Simulation summary

formula & symmetry & case & theory & remark & result \\
\hline
bare Cu(100) & - & HfCl4 adsorbed on a full inhibitor layer of aniline (bound by aniline → C6H6N* + ½ H2; 3.9 per nm²), less one molecule per cell,, 1.01 nm² cell, gas at 10 Pa & transition-state theory on r2SCAN+rVV10 & not checked against measurements; the inhibitors move aside, over an unknown barrier; with estimated vibrations & log10 of the equilibrium fractional coverage by the intact molecule at 250 °C, ignoring reactions 0.0 \\
SrNi2Sb2 & I4/mmm & r2SCAN structure & DFT-PBEsol & - & ⟨v$_F$⟩ 6.11 ×10⁵ m/s \\
pre-reactive complex for the protonolysis reaction MoO$_2$Br$_2$ + N$_2$H$_4$ → MoO$_2$(NH$_2$NH)Br + HBr in the gas phase & - & singlet & ωB97X-D3(BJ) & - & entropy difference ΔS vs. free reactants (298 K, 1 bar) -166.6 J/(mol K); Hirshfeld fragment charge (first reactant) -0.28 e \\
slab model of the monoclinic Hf$_{0.5}$Zr$_{0.5}$O$_2$ (001) surface (P21/c, free-standing, 6 cation layers) & - & Hf and Zr in alternate planes, with 1 H2O taken up on each face per 27 Å² cell & r2SCAN+rVV10 & not checked against measurements; sensitive to the arrangement of H & mean cation–anion bond length in cation layer 1 (numbered from the higher-vacuum-level side) 2.117 angstrom; mean cation–anion bond length in cation layer 2 (numbered from the higher-vacuum-level side) 2.132 angstrom; mean cation–anion bond length in cation layer 3 (numbered from the higher-vacuum-level side) 2.134 angstrom; mean cation–anion bond length in cation layer 4 (numbered from the higher-vacuum-level side) 2.134 angstrom; mean cation–anion bond length in cation layer 5 (numbered from the higher-vacuum-level side) 2.132 angstrom; mean cation–anion bond length in cation layer 6 (numbered from the higher-vacuum-level side) 2.117 angstrom \\
hydroxylated anatase TiO2(001), with 4.7 terminal OH per nm² & - & surface Ti atom (bonded to 6 O; 1.5 Å below the adsorbate-free surface's top heavy atom) beside the adsorbed product of the step O-TiCl3* + H2O → O-TiCl2(OH)* + HCl (earlier: TiCl4 binds at O-H and loses Cl as HCl), coverage 0.78 per nm² & r2SCAN on r2SCAN+rVV10 geometries & the real surface's full reconstruction is left out; the product may have lower forms & net Bader charge of the titanium atom in the ground state 2.33 e; Bader charge on Ti in the core-hole state, including the charge of the hole 2.12 e \\
surface reaction Al(N(CH$_3$)$_2$)I2(ads) → AlI$_2$(ads) + N(CH$_3$)$_2$(ads) on the Al termination of Al$_3$Ti(110) & - & - & rev-vdW-DF2 & this method missed its lab check & activation energy from the adsorbed reactant 0.84 eV; energy of the activated complex relative to the reactant in the gas phase -1.87 eV \\
polar orthorhombic (Pca21) Hf0.5Zr0.5O2 with Co on 6.25% of the cation sites and compensating vacancies on 3.12% of the O sites & - & stress-free, one quasi-random Hf15Zr15Co2O62 cell, single domain, axis 1 the long one and 3 along the polarization as counted from fluorite & r2SCAN+rVV10 & not checked against measurements & stiffness tensor element c$_{11}$ 357 GPa; stiffness tensor element c$_{22}$ 379 GPa; stiffness tensor element c$_{33}$ 389 GPa; stiffness tensor element c$_{23}$ 132 GPa; stiffness tensor element c$_{13}$ 115 GPa; stiffness tensor element c$_{12}$ 146 GPa \\
a-SiO$_2$ with an OH site density of 4.1 sites/nm² & - & RuO4 adsorbed on a full inhibitor layer of octylphosphonic acid (bound by OctPO3H2 + OH* → PC8H18O3* + H2O; 4.1 per nm²), less one molecule per cell,, 1.45 nm² cell & optB88-vdW//r2SCAN+rVV10 & not checked against measurements; one patch of a glass that a learned potential made; the reference layer relaxed to a lower form; the slab has a lower form & E$_{ads}$ of the molecule (negative = bound) -0.59 eV \\
adsorbate-free Si(100) with tilted dimers in a p(2×2) arrangement & - & band of the antisymmetric C-H stretch of CH2 bonded to C and N (the higher in wavenumber of 2 such; one mode per cell) at the reacting site after the step Hf(NEtMe)4 → Hf(NEtMe)3* + NEtMe*, 1.2 nm² cell & rev-vdW-DF2 & the product may have lower forms & harmonic wavenumber 2929 1/cm \\
Si$_3$N$_4$ (amorphous) & - & one Ne atom & rev-vdW-DF2 on r2SCAN+rVV10 geometries & not checked against measurements; a learned potential made the glass & median over 5 cells of the minimum solution energy (relative to the free gas, negative if bound) 0.29 eV \\
isolated neutral H–Se diatomic system & - & lowest electronic state found, spin-unrestricted & scalar-relativistic r2SCAN & - & difference between the numbers of majority- and minority-spin electrons at 0.05 Å 1; difference between the numbers of majority- and minority-spin electrons at 0.07 Å 1; difference between the numbers of majority- and minority-spin electrons at 0.1 Å 1; difference between the numbers of majority- and minority-spin electrons at 0.125 Å 1; difference between the numbers of majority- and minority-spin electrons at 0.15 Å 1; difference between the numbers of majority- and minority-spin electrons at 0.2 Å 1 \\
H interstitial in amorphous In-Ga-Zn-O (In:Ga:Zn = 3:1:1) & - & 168-atom sample no. 2, Fermi level at the conduction band minimum, against ½H2 & hybrid DFT (HSE06) & a learned potential made the glass; not checked against measurements; the trap may ionise in a larger cell & formation energy of a hydroxyl with two nearby trapped electrons at the most stable site in charge state -1 0.45 eV \\
adsorbate-free Mo (110) facet & - & surface Mo atom (bonded to H and 10 Mo; level with the adsorbate-free surface's top heavy atom; one of 2 alike) beside the adsorbed product of the step BH3 → BH2* + H*, coverage 0.89 per nm² & r2SCAN ΔSCF on r2SCAN+rVV10 geometries & its lab check passed, but had no case like this; the product may have lower forms & Fermi-referenced Mo 3d5/2 XPS binding energy calibrated to a single measured peak 227.73 eV; Mo 3d5/2 BE shift from the substrate signal -0.17 eV; Mo 3d5/2 XPS shift due to initial-state effects, measured from the substrate's own peak -0.03 eV; final-state term of ΔE$_B$(Mo 3d5/2) relative to the substrate peak -0.14 eV \\
a-InGaZnO$_4$ & - & O atom (bonded to 4 In at 2.09 to 2.32 Å), defect-free, quenched sample 8 & DFT (r2SCAN) & such values missed their lab check; a learned potential made the glass & electric quadrupole coupling constant C_Q of the O-17 nucleus -2.00 MHz; EFG tensor asymmetry 0.67 \\
wurtzite beryllium monoxide & P6$_3$mc, No. 186 & oxygen-site phosphorus, charge -1, no free-carrier scattering, 1e20 defects/cm³ & PBEsol (partly with r2SCAN force constants) + T-matrix and Boltzmann transport & the same calculation in r2SCAN missed its lab check on dopants that give free carriers; the defect's scattering is probably a little low; the change in the bonds probably reaches beyond the atoms calculated & avg. phonon-defect scattering rate (ΔIFC only, f = 3 THz) 0.81 ns⁻¹; avg. phonon-defect scattering rate (ΔIFC only, f = 4 THz) 3.0 ns⁻¹; avg. phonon-defect scattering rate (ΔIFC only, f = 6 THz) 25 ns⁻¹; avg. phonon-defect scattering rate (ΔIFC only, f = 8 THz) 110 ns⁻¹; avg. phonon-defect scattering rate (ΔIFC only, f = 12 THz) 110 ns⁻¹; avg. phonon-defect scattering rate (ΔIFC only, f = 16 THz) 91 ns⁻¹ \\
bare, unpassivated (001) surface of the C54 polymorph of TiSi$_2$ & - & N atom (bonded to 2 N, and to Si of the surface) of intact adsorbed benzotriazole, coverage 0.64 per nm² & RPBE ΔSCF on r2SCAN+rVV10 geometries & not checked against measurements; the thin slab distorts; the surface is metastable, as it has a lower form & core-level N 1s binding-energy shift (relative to N bonded to 2 N in gaseous benzotriazole, after adding the adsorbate-free surface's work function) -2.82 eV \\
zinc-blende Ge$_{0.5}$Si$_{0.5}$ & F-43m, No. 216 & silicon-site antimony, ordered model, charge +1, no free-carrier scattering & r2SCAN + T-matrix and Boltzmann transport & this method missed its lab check on dopants that give free carriers; the real, disordered material conducts heat much less well & κ$_{ph}$ (T = 300 K, n$_{def}$ = 1 × 10¹⁷ cm⁻³) 127 W m-1 K-1; lattice thermal conductivity at 300 K for a defect concentration of 1 × 10¹⁸ cm⁻³ 122 W m-1 K-1; phonon contribution to the thermal conductivity at 300 K with 1 × 10¹⁹ defects per cm³ 97.6 W m-1 K-1; lattice thermal conductivity κ$_L$ (300 K, 1e20 defects/cm³) 52.6 W m-1 K-1; κ$_{lat}$(300 K) at a defect concentration of 1×10²¹ cm⁻³ 19.6 W m-1 K-1 \\
amorphous InGaO_x (In/Ga = 3/1) & - & O atom (bonded to 2 In and 1 Ga; 2.58 Å from the defect) at an O vacancy holding one H (charge +1; as H on metal; the missing O was bonded to 4 In; nearest metals In at 2.0 Å, In at 2.4 Å, In at 2.5 Å, In at 2.6 Å and In at 3.2 Å) & DFT (r2SCAN) & not checked against measurements; a learned potential made the glass; without the cell's charged background, about 0.2 eV higher per unit of positive charge; with the core hole its sign may differ & initial-state ΔBE(O 1s) vs. the O mean in the defect-free film -0.02 eV; initial-state O 1s core-level shift (CLS) from the same atom's binding energy in the pristine structure 0.15 eV \\
a-In–Ga–Zn–O with cation ratio In:Ga:Zn = 5:1:6 & - & In atom (bonded to 5 O; 3.11 Å from the defect) at interstitial H (charge -1; as a hydroxyl; nearest metals In at 2.6 Å, In at 2.7 Å, In at 2.7 Å, Zn at 2.8 Å and Ga at 2.9 Å) & DFT (r2SCAN) & not checked against measurements; a learned potential made the glass; metals trap two of the electrons, and in HSE06 such forms are almost never as stable as charge +1; includes a lasting rearrangement of the glass; without the cell's charged background, about 0.2 eV higher per unit of positive charge; with the core hole its sign may differ & initial-state ΔBE(In 1s) vs. the In mean in the defect-free film 0.14 eV; initial-state In 1s core-level shift (CLS) from the same atom's binding energy in the pristine structure 0.16 eV \\
RhCl(PF3)2 on Rh(111) with 6.4 preadsorbed Cl atoms per nm² & - & A = 1.57 nm² & RPBE//rev-vdW-DF2 & the same calculation in rev-vdW-DF2 missed its lab check on clean surfaces & E$_{ads}$ (negative if bound) 0.15 eV \\
bare α-Al2O3(1-102) & - & recoil ejection of O from the surface, kick along the outward normal to the O atom, which has 3 O-Al bonds to the surface and is outermost, 1.22 nm² cell at 0 K, one trajectory after a recoil of 11.69 eV & r2SCAN molecular dynamics & - & normal kinetic energy of the O atom at 58.03 fs 0.94 eV; normal kinetic energy of the O atom at 73.91 fs 0.75 eV \\
c-boron nitride & - & nitrogen self-interstitial, charge +1, spin 1, about D2d symmetry, nucleus: B with 4 N at 1.55 to 1.56 Å, 6.04 Å from the atom with the most spin, mean of 8 alike & r2SCAN on HSE06 geometries & - & nuclear quadrupole coupling constant of ¹¹B 0.06 MHz; Voronoi spin population of the atom 0.001 electrons \\
gas-phase reaction Si(iBu)Cl3 → SiHCl3 + Me2C=CH2 & - & - & r2SCAN-D4//PBE0-D3(BJ) & not checked against measurements & ΔH‡_298K for a single step 267.0 kJ/mol \\
(113)[1-10] symmetric tilt grain boundary in C11b WSi$_2$ & - & - & DFT (r2SCAN) & - & d$_{min}$(Si-Si) 2.31 angstrom; smallest distance between an silicon atom and any tungsten atom 2.50 angstrom; d$_{min}$(W-W) 2.51 angstrom \\
the first intermediate in the aqueous cleavage of the Si-O bond of SiF3-OSi(OH)3 (a cluster model of SiO2) by NH2O⁻ & - & 3 further explicit waters, etchant at 1 mol/L, associative path; at this point: adduct & ωB97M-V/SMD//B3LYP-D4 & - & Wiberg bond index (WBI) for the Si-O bond to the departing group 0.67; intrinsic atomic orbital (IAO) charge on the Si center 1.99 e; IAO charge q(O) of the leaving atom -1.03 e \\
gas-phase dissociative ionization e⁻ + GeH3(SiMe3) → GeH2(SiMe3)⁺ + H + 2 e⁻ & - & - & CCSD(T)//ωB97X-D3(BJ) & not checked against measurements & thermodynamic energy threshold E$_{thr}$ at 0 K 10.44 eV \\
Pd$_2$Si (dipalladium silicide) & P-62m, No. 189 & (10-11) surface plane, outer planes as cut: Si/Pd/Pd/Pd at depths of 0.0/0.2/0.7/1.0 Å & rev-vdW-DF2 & not checked against measurements & surface energy γ (at mid-range chemical potentials) 1.80 J m⁻²; surface energy γ (Si-poor limit) 1.74 J m⁻²; surface energy γ (Si-rich limit) 1.86 J m⁻² \\
gas-phase DEA reaction CBr$_2$ + e⁻ → CBr⁻ + Br & - & - & B2GP-PLYP-D3(BJ)//ωB97X-D3(BJ) & not checked against measurements & thermodynamic energy threshold E$_{thr}$ at 0 K 1.16 eV \\
C & Fd-3m & Cl on C's site, charge +2, 1 unpaired electron, no free-carrier scattering & HSE06 (partly with r2SCAN force constants) + T-matrix and Boltzmann transport & the same calculation in r2SCAN missed its lab check on dopants that give free carriers; leaves out scattering by the defect's spin or reorientation; from a small supercell, whose images affect the defect strongly; the force constants are rough & critical defect density n$_c$ for a 10% loss of lattice thermal conductivity (LTC) at 300 K 1.1e+18 cm^-3; critical defect density n$_c$ for a 50% loss of lattice thermal conductivity (LTC) at 300 K 1.7e+19 cm^-3 \\
monoclinic hafnium(IV) oxide & - & oxygen-site arsenic, on the 4e site with 3 Hf + 1 O neighbours at a mean 2.19 Å & DD-RSH-CAM & - & closest arsenic–hafnium distance, charge state -1 2.44 angstrom; Δr(As) from the lattice site, q = -1 0.96 angstrom \\
gas-phase reaction B(iBu)3 → BH(iBu)2 + Me2C=CH2 & - & - & PBE0-D3(BJ) & not checked against measurements & 298 K reaction enthalpy 123.0 kJ/mol; reaction entropy change at 298 K, 1 bar 194 J/(mol K) \\
reaction Ir(acac)(CO)2* → Ir(CH3C(O)CC(CH3)O)(CO)2* + H* on Ir(111) precovered with 1.2 acac per nm² & - & 1.61 nm² cell, acac: acetylacetonate & harmonic transition-state theory on rev-vdW-DF2 & this method missed its lab check on clean surfaces' barriers; may be too fast, as any rise to the separated fragments isn't counted & 200 °C forward rate constant, log10(k/s⁻¹) 5.2; 300 °C forward rate constant, log10(k/s⁻¹) 6.4; 400 °C forward rate constant, log10(k/s⁻¹) 7.3; base-10 logarithm of the reaction probability per incident gas molecule at 300 °C, if not blocked by the layer 0.0 \\